Simulation summary

When AlZnCu₄ in C2/m, #12 (biaxially strained by -0.75% in the (100) plane) is calculated with LDA, the DOS near E_F (about ±0.2 eV) is 0.268 states/eV per atom.
When Ta2NbCN2 in Cm is calculated with LDA, the DOS near E_F (about ±0.2 eV) is 0.456 states/eV per atom.
We ran r2SCAN on HfTaIn4 in P4/mmm (-2% biaxial strain in the (001) plane) and found that its DOS near E_F (about ±0.2 eV) is 0.383 states/eV per atom, its strain energy is 11.05 meV per atom and its direction-averaged in-plane stress σ_ip (positive for tension) is -4.284 GPa.
We ran r2SCAN on GaYGe₂ in P4/mmm, #123 and found that its DOS near E_F (about ±0.2 eV) is 0.347 states/eV per atom, its Drude ħω_p (rms average over x, y and z) is 7.693 eV, its intraband plasma energy for polarisation parallel to the basal plane is 7.839 eV, its free-carrier plasma energy in the c direction is 7.392 eV, its ρ × λ (directional average) is 9.458 10⁻¹⁶ Ω m² and its ab-plane ρ × λ is 9.203 10⁻¹⁶ Ω m².
When Ru₃LuB in Pm3̄m, #221 (lattice fixed to that of HfRu₃B) is calculated with r2SCAN, the DOS near E_F (about ±0.2 eV) is 1.231 states/eV per atom.
When Cu₆PdPt in P4/mmm, #123 is calculated with PBEsol, the DOS near E_F (about ±0.2 eV) is 0.425 states/eV per atom, the Voigt–Reuss–Hill shear modulus is 59.40 GPa, the aggregate Young's modulus Y (VRH) is 161.2 GPa, the elastic tensor component C11 is 232.3 GPa, the elastic tensor component C12 is 163.7 GPa and the elastic tensor component C13 is 166.3 GPa.
We ran rVV10 on WZrSe₂Te₂ in P3m1, #156 and found that its DOS near E_F (about ±0.2 eV) is 0.362 states/eV per atom, its Voigt–Reuss–Hill shear modulus is 22.18 GPa, its aggregate Young's modulus Y (VRH) is 55.26 GPa, its elastic tensor component C11 is 87.09 GPa, its elastic tensor component C12 is 19.17 GPa and its elastic tensor component C13 is 19.32 GPa.
We ran PBEsol+SOC on Au₂RhZr in P4/mmm, #123 and found that its DOS near E_F (about ±0.2 eV) is 1.080 states/eV per atom and its mean Fermi velocity ⟨v_F⟩ is 2.208 10⁵ m/s.
When TiCuAl2 in R3m is calculated with HISS, the DOS near E_F (about ±0.2 eV) is 0.316 states/eV per atom.
We ran r2SCAN on AlZnPd₂ in P4/mmm, #123 (lattice fixed to that of Pd₂AuAl) and found that its DOS near E_F (about ±0.2 eV) is 0.388 states/eV per atom, its mean Fermi velocity ⟨v_F⟩ is 7.343 10⁵ m/s, its Drude ħω_p (rms average over x, y and z) is 6.970 eV, its intraband plasma energy for polarisation parallel to the basal plane is 6.005 eV, its free-carrier plasma energy in the c direction is 8.580 eV and its ρ × λ (directional average) is 9.687 10⁻¹⁶ Ω m².
We ran MVS on PtNb₅ in Cmmm, #65 and found that its DOS near E_F (about ±0.2 eV) is 0.783 states/eV per atom.
We ran PBEsol on IrGe₂ in Fm3̄m, #225 and found that its DOS near E_F (about ±0.2 eV) is 0.407 states/eV per atom, its mean Fermi velocity ⟨v_F⟩ is 7.232 10⁵ m/s, its Voigt–Reuss–Hill shear modulus is 25.62 GPa, its aggregate Young's modulus Y (VRH) is 72.90 GPa, its elastic tensor component C11 is 186.8 GPa and its elastic tensor component C12 is 142.3 GPa.
When Ga₂InZnLa in Imm2, #44 is calculated with PBEsol+D3, the DOS near E_F (about ±0.2 eV) is 0.254 states/eV per atom.
We ran HSEsol on GaZr₂C MAX phase and found that its DOS near E_F (about ±0.2 eV) is 0.230 states/eV per atom.
When Ga₂RuV₅ in P4̄m2, #115 is calculated with LDA, the DOS near E_F (about ±0.2 eV) is 1.117 states/eV per atom.
When B20 PtAl in P213 (+3.6% uniaxial strain along [111], other dimensions held) is calculated with PBEsol, the DOS near E_F (about ±0.2 eV) is 0.218 states/eV per atom, the strain energy is 16.42 meV per atom and the axial stress under uniaxial loading (tensile positive) is 9.608 GPa.